formula  symmetry  system  method  atomic volume [Å³ per atom]
BaHgTe2 (barium mercury telluride)  R-3m, rhombohedral  -  PET-MAD-S 1.6 (machine-learned potential)  35.5
CrFeCo2N4  Cm  -0.5% biaxial strain in the (001) plane  MACE-MPA-0 (machine-learned potential)  9.5